Computed values

Within MACE-MPA-0 (machine-learned potential), ScAl2GaO6 (Cm) is found to have a volume of 10.2 Å³ per atom.
The Sb_Ga^0 defect in CuPt-ordered InGaSb2 (28-atom supercell) was studied in PBEsol, where its mean outward shift of the defect site's first shell of neighbours equals 0.240 Å and its largest shift of a host atom equals 0.303 Å.
Within SCAN, pyrite-type PtP2(001) (thickness t = 11.4 Å) is found to have a theoretical band gap of 0.36 eV.
The Sb_S^0 defect in Tl3SbS3 (R3m) (28-atom supercell) was studied in AM05 (remark: doubtful), where its net spin moment of the cell equals 0.320 μB and its largest spin moment on one atom equals 0.129 μB.
B1 ZrN was studied in BLYP, where its density of states within about 0.2 eV of the Fermi level equals 0.339 states/eV per atom and its mean Fermi velocity equals 10.03 10⁵ m/s.
Within CHGNet 0.3.0 (machine-learned potential), PbSnSeTe(11-20) (R3m) (thickness t = 6.6 Å) is found to have a surface energy of 0.17 J/m².
Within PBEsol, the N_O defect (site 2 of 4) in K5NaSb2O8 (P2) (N doping level: 6.25%) is found to have a net spin moment of the cell of 1 μB and a largest spin moment on one atom of 0.566 μB.
Within LDA, Ge4Si3C (P3m1) is found to have a density of states within about 0.4 eV of the Fermi level of 0.101 states/eV per atom.
Cu2Se3S (Pm) was studied in PBE, where its volume equals 19.2 Å³ per atom.
Within RPBE, PbCdTe2(11-20) (R-3m) (thickness t = 4.5 Å) (remark: doubtful: it includes the strain energy of another functional's geometry) is found to have a surface energy of 0.07 J/m².
Within r2SCAN, the V_S^0 defect in zinc-blende BeS (54-atom supercell) is found to have a mean outward shift of the defect site's first shell of neighbours of -0.096 Å and a largest shift of a host atom of 0.096 Å.
Within rSCAN, the O_i^0 defect in GeSiO4 (Cmmm) (in-plane biaxial strain of +2%, (001)-oriented ({001} in the tetragonal setting), supercell size 24 atoms, elemental reference states) (remark: doubtful: it includes the strain energy of another functional's geometry) is found to have a formation energy of 3.75 eV.